Computed values

V3B8 (C2/m) / DFT-r2SCAN / theoretical density: 4.66 g cm⁻³ / formation energy with respect to competing phases: 42 meV atom⁻¹ / crystal binding energy relative to isolated atoms: 6.37 eV per atom / total DOS at the Fermi energy: 0.25 per eV per atom
Ba2Pr7P6 (R-3m) / r2SCAN+rVV10 / highest Γ-point phonon frequency without LO–TO splitting: 294 cm⁻¹ / frequency of the lowest-lying optical mode: 19 cm⁻¹ / frequency of Ba vibrating in phase with its periodic images: 37 cm⁻¹